DFT results

[rVV10] TiHf₂Te₆ (space group P3̄m1): computed band gap = 0.0 eV
[PBEsol] Al₂GaBAs₄ (space group Pm): computed band gap = 0.7 eV
[HSE06] Hf2Sn (space group Cmmm), +2% biaxial strain in the (100) plane: computed band gap = 0.0 eV
[HISS+SOC] Zn₂Cd₃S₄Te (space group R3m): computed band gap = 1.2 eV
[PBEsol] Ge₂N₂O (space group Cmc2₁), +2% strain applied along the [010] axis: computed band gap = 2.7 eV
[evGW0@r²SCAN] weberite-type TaLa₃O₇: computed band gap = 5.7 eV; vs expt.: band gap = 4.6 eV (orthorhombic weberite)
[LDA] t-zirconia: computed band gap = 4.0 eV; vs expt.: band gap = 5.8 eV (tetragonal)
[HSE06] CsErS2 (space group R-3m), -2.4% biaxial strain in the (0001) plane (remark: doubtful: the run may have ended in a false, metastable or unconverged electronic or spin state): computed band gap = 0.9 eV
[HSE06+D3] Zn₂SeCl₂ (space group P3̄m1): computed band gap = 1.6 eV
[HSE06] CuV₂C (space group R3̄m), fixed V₂RhC cell: computed band gap = 0.0 eV
[vdW-DF3-opt1] Al₃GaAs₃Sb (space group P3m1), +1.2% (0001) biaxial strain (remark: doubtful: the gap is so narrow that the bands may be crossed or inverted): computed band gap = 0.0 eV
[r²SCANh] NbLaCa₂O₆ (space group R3), +2% (0001) biaxial strain: computed band gap = 5.0 eV
[HSE06] double perovskite AlLiK₂H₆, +1.6% (001) biaxial strain: computed band gap = 3.4 eV
[HSE06] Zr₃ScN (space group Pm3̄m): computed band gap = 0.0 eV
[r2SCAN] Cd₃PbS₄ (space group Cm), +1% (100) biaxial strain: computed band gap = 1.7 eV
[r2SCAN] ordered Mg₀.₅Zn₀.₅Cu (space group Fm3̄m): computed band gap = 0.0 eV
[DD-PBE0] ordered Sn₀.₇₅Ge₀.₂₅O₂ (space group P4̄m2), +2% (110) biaxial strain: computed band gap = 3.4 eV
[HSE06] Ga₂Sb (space group P6₃/mmc), +1.2% strain applied along the [0001] axis: computed band gap = 0.0 eV
[HISS] AlNb₃C₂ (space group P6₃/mmc): computed band gap = 0.0 eV
[PBEsol] Li3Lu2ScPt3Si3 (space group Imm2): computed band gap = 1.1 eV
[HSE06] Nb4B2SnTe (space group P-6m2): computed band gap = 0.0 eV
[rVV10] TlAs (space group P4/nmm): computed band gap = 0.0 eV
[GW (G0W0 from HSE06)] Zn₃CdMg₂Te₆ (space group P3m1), +2.4% (0001) biaxial strain: computed band gap = 2.4 eV
[HSEsol] ScYSb (space group P4/nmm): computed band gap = 0.0 eV